DFT results

DD-RSH-CAM run on ZrSiO₄ in No. 141, C_Si defect finished: zero-phonon line for electron capture in charge state +1 = 5.16 eV, E_rel (e⁻ capture at q = +1) = 1.44 eV, mean energy of the phonons coupled to electron capture by a center of charge +1 = 65 meV, Huang–Rhys factor (lower bound) for electron capture in the +1 charge state = 22.2, classical barrier for nonradiative electron capture in the +1 charge state = 2.41 eV, vertical emission energy for radiative electron capture by the +1 state = 3.72 eV
DD-RSH-CAM run on ordered In₀.₂₅Al₀.₇₅As in No. 215, Pb_In defect, ordered phase of the alloy (remark: this method missed its lab check on levels) finished: zero-phonon line for hole capture in charge state 0 = 1.63 eV, structural relaxation energy after a defect of charge 0 captures a hole = 0.18 eV, avg. phonon energy (h⁺ capture at q = 0) = 30 meV, lower-bound estimate of the Huang–Rhys parameter S for hole trapping in charge state 0 = 6.1, classical activation energy for non-radiative capture of a hole by the defect with charge 0 = 2.88 eV, free-to-bound emission peak (radiative hole capture, initial q = 0) = 1.45 eV
r2SCAN with HSE06 band edges + a polaron self-interaction correction run on HfZrO4 in P-1, Ca on Hf's site, an ordered alloy (remark: a charge may not be stable) finished: zero-phonon line for electron capture in charge state -1 = 4.27 eV, E_rel (e⁻ capture at q = -1) = 1.41 eV, mean energy of the phonons coupled to electron capture by a center of charge -1 = 62 meV, Huang–Rhys factor (lower bound) for electron capture in the -1 charge state = 22.9, classical barrier for nonradiative electron capture in the -1 charge state = 1.44 eV, FWHM at 300 K of the luminescence from electron capture by a centre of charge -1 = 0.76 eV
DD-RSH-CAM run on ordered Sc₀.₁₂₅Al₀.₈₇₅N in No. 8, Pd_Sc defect, ordered phase of the alloy finished: zero-phonon line for hole capture in charge state -1 = 3.17 eV, structural relaxation energy after a defect of charge -1 captures a hole = 0.57 eV, avg. phonon energy (h⁺ capture at q = -1) = 81 meV, lower-bound estimate of the Huang–Rhys parameter S for hole trapping in charge state -1 = 7.0, classical activation energy for non-radiative capture of a hole by the defect with charge -1 = 3.00 eV, free-to-bound emission peak (radiative hole capture, initial q = -1) = 2.60 eV